1. Cu (Fm-3m), Br interstitial, other low-lying configuration, Br substitutes for a kicked-out Cu, 9 Cu nearest neighbours, distorted Cu sublattice, 0.53 Å off the nearest ideal Cu site: r2SCAN (remark: not checked against measurements; the small cell strains the interstitial, raising its energy) relative energy (above r2SCAN's most stable site, which has Br next to 6 Cu, host Cu displaced off the lattice sites; without zero-point energy) 0.08 eV
2. Ni2Si (Pnma), interstitial Br, another low site, Br takes a site of Si and pushes that atom out, Br next to 10 Ni and 1 Si, one Si atom moved from its own site to a site of Ni, host Ni displaced off the lattice sites, 0.19 Å from the nearest ideal Si site: r2SCAN+rVV10 on rescaled r2SCAN geometries (remark: not checked against measurements; the whole cell distorts with the interstitial, so it may depend much on the cell's size; the small cell strains the interstitial, raising its energy) relative energy (above r2SCAN's most stable site, which has Br next to 9 Ni and 1 Si, host Si/Ni displaced off the lattice sites; without zero-point energy) 0.06 eV
3. V2N (P-31m), C interstitial, another low-energy site, C takes the site of one N and kicks it out, C with 6 V neighbors and 0.02 Å from the nearest ideal N site, host N off-lattice: RPBE on rescaled r2SCAN geometries (remark: not checked against measurements; the lowest interstitial has a host atom off its site, which may take a high barrier to reach) relative energy (above r2SCAN's most stable site, which has C next to 6 V and 1 N, host N displaced off the lattice sites; without zero-point energy) 0.17 eV
4. Nb4N3 (I4/mmm), F interstitial, another low-energy site, F with 6 Nb and 12 N neighbors, 2.07 Å from the nearest ideal Nb lattice position: RPBE on rescaled r2SCAN geometries (remark: not checked against measurements; the lowest interstitial has a host atom off its site, which may take a high barrier to reach) relative energy (above r2SCAN's most stable site, which has F next to 6 Nb and 6 N, host N displaced off the lattice sites; without zero-point energy) 0.26 eV
5. PtAl2 (Fm-3m), N interstitial, secondary low-energy site, 4-fold Al coordination of N, distorted Pt sublattice, 0.94 Å off the nearest ideal Pt site: PBEsol on rescaled r2SCAN geometries (remark: not checked against measurements; the lowest interstitial has a host atom off its site, which may take a high barrier to reach) relative energy (above r2SCAN's most stable site, which has N next to 4 Al, host Pt displaced off the lattice sites; without zero-point energy) 0.06 eV
6. Mo3Si (Pm-3n), interstitial Cl, another low site, Cl next to 1 Si and 3 Mo, 1.39 Å from the nearest ideal Si site: RPBE on rescaled r2SCAN geometries (remark: not checked against measurements) relative energy (above r2SCAN's most stable site, which has Cl next to 1 Si and 3 Mo; without zero-point energy) 0.07 eV
7. TiB2 (P6/mmm), N interstitial, another low-energy site, N with 2 B and 3 Ti neighbors, 1.61 Å from the nearest ideal B lattice position: r2SCAN (remark: not checked against measurements) relative energy (above r2SCAN's most stable site, which has N next to 2 B, host B displaced off the lattice sites; without zero-point energy) 0.10 eV